formula	symmetry	theory	result
Ta<sub>7</sub>LuO<sub>19</sub>	P-6c2	r²SCAN	phonon mean free path at which the normalized cumulative κ<sub>L</sub> reaches 0.5 (BTE with r2SCAN, T = 300 K) 5.6 nm; four-phonon scattering rate of heat-carrying phonons normalized to their total rate at 300 K (Boltzmann equation, r2SCAN functional) 14.6 %
KGa(PO4)F	Pna21	r²SCAN	phonon mean free path at which the normalized cumulative κ<sub>L</sub> reaches 0.5 (BTE with r2SCAN, T = 300 K) 27.0 nm; average lattice thermal conductivity κ<sub>L</sub> at 300 K without isotope scattering (Boltzmann transport equation, r2SCAN) 1.84 W/mK; four-phonon scattering rate of heat-carrying phonons normalized to their total rate at 300 K (Boltzmann equation, r2SCAN functional) 11.5 %
CoZrSb	P6<sub>3</sub>mc	r²SCAN	phonon mean free path at which the normalized cumulative κ<sub>L</sub> reaches 0.5 (BTE with r2SCAN, T = 300 K) 33.2 nm; four-phonon scattering rate of heat-carrying phonons normalized to their total rate at 300 K (Boltzmann equation, r2SCAN functional) 4.0 %
ordered Sc<sub>2</sub>Se<sub>2.5</sub>S<sub>0.5</sub>	C2/m	r²SCAN	phonon mean free path at which the normalized cumulative κ<sub>L</sub> reaches 0.5 (BTE with r2SCAN, T = 300 K) 29.9 nm; four-phonon scattering rate of heat-carrying phonons normalized to their total rate at 300 K (Boltzmann equation, r2SCAN functional) 7.2 %; proportion of κ<sub>lat</sub> remaining with grain-boundary scattering in 50 nm grains at 300 K (r²SCAN meta-GGA) 59 %